{"compound": "YRhZn", "space_group": "P-62m", "system": "(10-10) surface plane, t_film = 18.3 Å", "method": "MS-PBEl", "remark": "doubtful: it includes the strain energy of another functional's geometry", "surface energy σ [J/m2]": 1.4}
{"compound": "Zr6N6TeS2", "space_group": "P-31m", "method": "r2SCAN", "effective mass of electrons [m₀]": 0.42}
{"compound": "Co6Ga5Al", "space_group": "Cmmm", "system": "neutral Ga vacancy (site 2 of 3), 36-atom cell", "method": "LDA", "electronic DOS in a window of about ±0.4 eV centered on the Fermi energy [states/eV per atom]": 0.532}
{"compound": "Chevrel-phase SrMo6Se8", "method": "PBEsol+DMFT", "largest paramagnetic-state d-shell local moment at long times [Bohr magnetons]": 0.156, "maximum short-time (τ = 0) d-shell moment [Bohr magnetons]": 1.719}
{"compound": "PbSnSSe", "space_group": "Cm", "system": "neutral sulfur on the lead site (S(Pb)) (site 1 of 2), 36-atom supercell, elemental reference states", "method": "HSE06", "remark": "doubtful: it includes the strain energy of another functional's geometry", "formation enthalpy [eV]": 2.0}
{"compound": "W2TiSiC4", "space_group": "P3m1", "system": "B substituting for C (next to 4 W), 1 in 16", "method": "r²SCAN+rVV10", "remark": "doubtful: it includes the strain energy of another functional's geometry", "substitution energy [eV]": 0.5}
{"compound": "Nb3MoRu", "space_group": "Cmcm", "system": "(010) surface plane, t_film = 16.1 Å", "method": "HSE06", "E_vac − E_F [eV]": 4.1}
{"compound": "KLiBr2", "space_group": "Cmcm", "system": "(010) surface plane, t_film = 14.5 Å", "method": "r2SCAN", "IP [eV]": 6.9}
{"compound": "half-Heusler lithium zinc arsenide", "system": "(110) surface plane, t_film = 4.2 Å", "experiment": "bulk LiZnAs (F-43m): band gap 1.51 eV", "method": "HISS+SOC", "calculated direct band gap [eV]": 2.359}
{"compound": "MnFe2Ni", "space_group": "I4/mmm", "system": "(100) surface plane, t_film = 5.2 Å", "method": "PBEsol", "remark": "doubtful", "average nearest-neighbor distance [Å]": 2.437, "slab thickness between the outermost nuclei [Å]": 3.678, "shortest nearest-neighbor distance [Å]": 2.415}
{"compound": "TaNb2Mo5", "space_group": "I4/mmm", "system": "(100) surface plane, t_film = 4.5 Å", "method": "r²SCAN+SOC", "E_vac − E_F [eV]": 4.5}
{"compound": "NiAu2Sn4", "space_group": "C2/m", "system": "(001) surface plane, t_film = 5.8 Å", "method": "r²SCAN+rVV10", "surface energy σ [J/m2]": 1.0}